Computed values

| Formula | Case | Theory | Remark | Arrhenius activation energy for desorption of the gaseous product at 250 °C [eV] | log10 of the desorption rate constant of the gaseous product in s⁻¹ at 250 °C |
|---|---|---|---|---|---|
| product state of O-H* + Mo(C6H6)2 → O-Mo(C6H6)(C6H6·H)* on amorphous Ta2O5 with 4.7 OH per nm² | reaction Mo(C6H6)(C6H6·H)* + H2 → MoH(C6H6)* + C6H6·H2, 1.27 nm² surface unit cell, gas-phase pressure of 10 Pa | transition-state theory on rev-vdW-DF2//r²SCAN+rVV10 | not checked against measurements; one patch of a glass that a learned potential made; the slab has a lower form; with estimated vibrations | 1.87 | 0.8 |